First-principles data

Within DFT (PBEsol), BaCa2Sn [Cmcm] is found to have a minimum optical phonon frequency ω_min at the Γ point (imaginary modes negative) of 50.29 cm^-1.
Within DFT (PBEsol), Zr2TiMo9 intermetallic [Immm, no. 71] is found to have a minimum optical phonon frequency ω_min at the Γ point (imaginary modes negative) of 150.6 cm^-1.
TiPtNiMg [F-43m] was studied in SevenNet-0 (machine-learned potential), where its minimum optical phonon frequency ω_min at the Γ point (imaginary modes negative) equals 49.66 cm^-1.
Within DFT (PBEsol), magnesium scandium niobium oxide (Mg2ScNbO6) [Fm-3m, no. 225] is found to have a minimum optical phonon frequency ω_min at the Γ point (imaginary modes negative) of -306.6 cm^-1.
Within PET-OMat-S (machine-learned potential), TbFe4Au [F-43m] is found to have a minimum optical phonon frequency ω_min at the Γ point (imaginary modes negative) of 93.96 cm^-1.
Within DFT (PBEsol), francium chromium sulfide (FrCrS2) [R-3m, no. 166] is found to have a minimum optical phonon frequency ω_min at the Γ point (imaginary modes negative) of 64.19 cm^-1.
gray As [R-3m] (-1.2% biaxial strain in the (0001) plane) was studied in r2SCAN+D3(BJ), where its minimum optical phonon frequency ω_min at the Γ point (imaginary modes negative) equals 201.0 cm^-1.
TiZnCd2 intermetallic [P4/mmm, no. 123] was studied in WC, where its minimum optical phonon frequency ω_min at the Γ point (imaginary modes negative) equals 97.93 cm^-1.
C5H4N2O2 [P21/m, no. 11] was studied in PET-OMAD-S+D3(BJ) (machine-learned potential), where its minimum optical phonon frequency ω_min at the Γ point (imaginary modes negative) equals 40.93 cm^-1.
Within SevenNet-0 (machine-learned potential), YSiO [R-3m, no. 166] is found to have a minimum optical phonon frequency ω_min at the Γ point (imaginary modes negative) of 101.9 cm^-1.
Hg5MgS3Te3 [P3m1, no. 156] was studied in MACE-MPA-0 (machine-learned potential), where its minimum optical phonon frequency ω_min at the Γ point (imaginary modes negative) equals 16.64 cm^-1.
Within SevenNet-l3i5 (machine-learned potential), aluminum zirconium niobium oxide (Al4ZrNbO10) [Amm2, no. 38] is found to have a minimum optical phonon frequency ω_min at the Γ point (imaginary modes negative) of -96.32 cm^-1.